DFT (r2SCAN) gives the O_{i}–H_{i} complex in α-quartz SiO2 (charge -1, C1 symmetry, atom: the defect's O, with 2 Si as neighbours) an on-site IFC along the stiffest principal axis (rest of the lattice fixed) of 54.5 eV/Å², an intermediate principal value of the onsite force-constant tensor Φ_ii (all other atoms clamped) of 16.4 eV/Å² and an on-site IFC (softest axis, other atoms fixed) of 7.21 eV/Å².

DFT (r2SCAN) gives the P_{Si}–Mg_{Si} complex in beta-Si3N4 (charge 0, C1 symmetry, atom: the defect's P, with 4 N as neighbours) an on-site IFC along the stiffest principal axis (rest of the lattice fixed) of 61.9 eV/Å², an intermediate principal value of the onsite force-constant tensor Φ_ii (all other atoms clamped) of 42.8 eV/Å² and an on-site IFC (softest axis, other atoms fixed) of 36.1 eV/Å².

DFT (r2SCAN) gives the O_{i}–Li_{i} complex in diamond cubic Si (Fd-3m, cubic) (charge +1, Cs symmetry, atom: the defect's O, with 2 Si and 1 Li as neighbours) an on-site IFC along the stiffest principal axis (rest of the lattice fixed) of 51.9 eV/Å², an intermediate principal value of the onsite force-constant tensor Φ_ii (all other atoms clamped) of 7.03 eV/Å² and an on-site IFC (softest axis, other atoms fixed) of 1.56 eV/Å².

DFT (r2SCAN) gives the Ge_{Al}–C_{O} complex in alpha-Al2O3 (R-3c, rhombohedral) (charge -1, C1 symmetry, atom: the defect's C, with 1 Ge and 3 Al as neighbours) an on-site IFC along the stiffest principal axis (rest of the lattice fixed) of 46.6 eV/Å², an intermediate principal value of the onsite force-constant tensor Φ_ii (all other atoms clamped) of 33.8 eV/Å² and an on-site IFC (softest axis, other atoms fixed) of 16.3 eV/Å².

DFT (r2SCAN) gives the Nb_{Hf}–C_{O} complex in m-HfO2 (charge +3, at a 3-fold site of O, C1 symmetry, atom: the defect's C, with 2 O, 1 Nb and 2 Hf as neighbours) (remark: the structure may be metastable in r2SCAN) an on-site IFC along the stiffest principal axis (rest of the lattice fixed) of 33.1 eV/Å², an intermediate principal value of the onsite force-constant tensor Φ_ii (all other atoms clamped) of 20.7 eV/Å² and an on-site IFC (softest axis, other atoms fixed) of 9.54 eV/Å².

DFT (r2SCAN) predicts that the H_{i}–Al_{Ga} complex in hexagonal GaN (charge +1, Cs symmetry, atom: the defect's H, with 1 N and 1 Ga as neighbours) has an on-site IFC along the stiffest principal axis (rest of the lattice fixed) of 44.1 eV/Å², an intermediate principal value of the onsite force-constant tensor Φ_ii (all other atoms clamped) of 1.22 eV/Å², an on-site IFC (softest axis, other atoms fixed) of 1.09 eV/Å² and a harmonic ZPE(H) − ZPE(D) of 80 meV.

DFT (r2SCAN) predicts that the O_{C} defect in 4H-SiC (P6_3mc, hexagonal) (4H polytype, charge +2, C3v symmetry, atom: the defect's O, with 4 Si as neighbours) has an on-site IFC along the stiffest principal axis (rest of the lattice fixed) of 8.64 eV/Å², an intermediate principal value of the onsite force-constant tensor Φ_ii (all other atoms clamped) of 8.51 eV/Å² and an on-site IFC (softest axis, other atoms fixed) of 8.37 eV/Å².

DFT (r2SCAN) predicts that Be on C's site next to O on C's site in C (Fd-3m) (charge -2, Cs symmetry, atom: the defect's Be, with 1 O and 3 C as neighbours) has an on-site IFC along the stiffest principal axis (rest of the lattice fixed) of 33.2 eV/Å², an intermediate principal value of the onsite force-constant tensor Φ_ii (all other atoms clamped) of 30.7 eV/Å² and an on-site IFC (softest axis, other atoms fixed) of 22.2 eV/Å².